| Crystal | Space group | System | Theory | Remark | Result |
|---|---|---|---|---|---|
| gold | Fm-3m | (111) intrinsic stacking fault, under 3% tensile strain along the plane's normal, counting the work against that constant stress | PBEsol on r²SCAN geometries | not checked against measurements | planar fault energy 15.9 mJ/m² |
| gallium arsenide | - | P on the Ga site, net spin 1 μB at charge +1 and 0 μB at charge 0, in a metastable form at charge 0 | HISS | the same atoms are lower as another defect; from an extrapolated curve; such barriers missed their lab check, and real ones can be far lower | Eb,n (classical, CC diagram, q = +1 before capture) 0.22 eV |
| reaction CoCl(CO)2(g) + e⁻ → CoCl(CO)⁺(g) + CO(g) + 2e⁻ | - | - | CCSD(T)//ωB97X-D3(BJ) | not checked against measurements; a large triples correction | Eth (thermochemical, 0 K) 9.85 eV |
| Zn at the Σ5 (310)[001] symmetric tilt grain boundary in bcc Mo | - | substituting on the most compressed Mo site, one solute atom per 0.78 nm² | r²SCAN | this method missed its lab check | solute binding energy relative to a substitutional site in bulk Mo, negative if bound 0.07 eV |